Mg3AgCu2 (P4/mmm), (110) surface, 4.4 Å film; DFT (LDA); electron work function: 3.88 eV
SrAlSiH (11$\bar{2}$0) surface (P3m1), 12.6 Å thick layer; r2SCAN+D3(BJ); VBM depth below vacuum: 4.16 eV